Calculated properties

CaIrS3 (Cmcm) / LDA (VWN) (remark: doubtful) / density of states within about 0.4 eV of the Fermi energy 0.595 states/eV per atom
6R-TaS2 (R3m), Se substituting for S (site 4 of 4), 1 in 16 / optB88-vdW / density of states within about 0.4 eV of the Fermi energy 0.497 states/eV per atom
NbWAlC (P-6m2), N substituting for C, 1 in 8 / DFT-r2SCAN / density of states within about 0.4 eV of the Fermi energy 0.457 states/eV per atom
Nb6AlIr (Pm-3) / DFT-r2SCAN / density of states within about 0.4 eV of the Fermi energy 0.833 states/eV per atom / GH 95.41 GPa / isotropic Young's modulus in the Voigt–Reuss–Hill (VRH) scheme 246.9 GPa / largest normal-mode wavenumber at the simulation cell's Brillouin-zone center 306.0 1/cm / energy of mixing ΔE_mix (reference states: Nb3Ir and Nb3Al, both in space group Pm-3n) -27.70 meV atom⁻¹ / Poisson's ratio νH in the Hill approximation 0.294
CaGa (Cmcm), Sn substituting for Ga, 12.5% Sn / DFT-PBEsol / density of states within about 0.4 eV of the Fermi energy 0.554 states/eV per atom
Sn2GeSi7 (Cm), neutral Ge antisite on the Sn site (Ge_Sn) (next to 1 Ge and 3 Si), 30-atom cell / DFT-r2SCAN / density of states within about 0.4 eV of the Fermi energy 0.056 states/eV per atom
Ti4CN3 (Pm-3m), Nb atom occupying a Ti lattice site (Nb_Ti) (next to 6 N), 25% Nb / rSCAN / density of states within about 0.4 eV of the Fermi energy 0.351 states/eV per atom
TaMo (Cmmm) / DFT-PBE / density of states within about 0.4 eV of the Fermi energy 0.695 states/eV per atom
Hf2TaNbN4 (Pmm2) / DFT (LDA) / density of states within about 0.4 eV of the Fermi energy 0.316 states/eV per atom
zirconium carbosulfide MAX phase (P63/mmc) / DFT-r2SCAN / density of states within about 0.4 eV of the Fermi energy 0.209 states/eV per atom
Nb4As3P (Cm), C atom occupying a P lattice site (C_P), 1 in 6 / DFT-r2SCAN / density of states within about 0.4 eV of the Fermi energy 0.297 states/eV per atom
Sn6Ge3Si5 (P1), Bi atom occupying a Sn lattice site (Bi_Sn) (site 5 of 6), 1 in 12 / DFT-PBE (remark: doubtful) / density of states within about 0.4 eV of the Fermi energy 0.165 states/eV per atom